{"compound": "monoclinic tantalum niobium phosphide TaNbP4", "space_group": "No. 8", "system": "under uniaxial strain of +3.6% in the [100] direction", "method": "HSE06", "remark": "doubtful: the step to a band edge, which was taken from another method's bands, may not hold here", "calculated Eg [eV]": 0.00}
{"compound": "orthorhombic indium gallium antimonide InGa3Sb4", "space_group": "No. 25", "system": "with the lattice vectors of InAl3Sb4", "experimental value": "unstrained Ga0.75In0.25Sb (alloy, F-43m): band gap 0.5 eV (polycrystal, 300 K, electrical and optical)", "method": "PBE", "calculated Eg [eV]": 0.00}
{"compound": "tetragonal titania", "space_group": "No. 137", "experimental value": "TiO2 (phase not stated): band gap 3.0 eV (298 K)", "method": "GW (G0W0@PBE)", "calculated Eg [eV]": 3.79}
{"compound": "Ge5C3", "space_group": "P-43m", "system": "+2% uniaxial strain along [001]", "method": "LDA", "calculated Eg [eV]": 0.00}
{"compound": "monoclinic indium aluminum antimonide InAlSb2", "space_group": "No. 8", "method": "HSE06@PBE", "calculated Eg [eV]": 1.13}
{"compound": "CdZn3S3Se", "space_group": "R3m", "system": "-0.5% uniaxial strain along [0001]", "method": "HSE06@PBE", "calculated Eg [eV]": 2.55}
{"compound": "rhombohedral AlGaNP", "space_group": "No. 160", "system": "at a pressure of 5 GPa", "method": "WC", "calculated Eg [eV]": 0.00}
{"compound": "SeTeW", "system": "2D sheet", "method": "HSE06", "calculated Eg [eV]": 1.96}
{"compound": "monoclinic Ge3Si5Ti8", "space_group": "No. 10", "system": "+4.5% biaxial strain parallel to (001), zero out-of-plane strain", "method": "r2SCAN", "calculated Eg [eV]": 0.00}
{"compound": "monoclinic hafnium platinum sulfide HfPtS4", "space_group": "No. 10", "method": "PBE0", "calculated Eg [eV]": 2.01}
{"compound": "rhombohedral scandium aluminum oxide ScAl3O6", "space_group": "No. 146", "method": "LDA", "calculated Eg [eV]": 5.06}
{"compound": "cubic lead difluoride", "experimental value": "band gap 5.0 eV (cubic)", "method": "HSE06@PBE", "calculated Eg [eV]": 5.63}